boron impurity at the (10-12)[1-210] symmetric tilt boundary in hexagonal close-packed ruthenium (solute coverage of one atom per 0.69 nm²) was studied in r²SCAN (remark: this method missed its lab check), where its segregation energy at the most stable site, relative to an interstitial site in bulk Ru (negative = favorable segregation) equals -0.96 eV.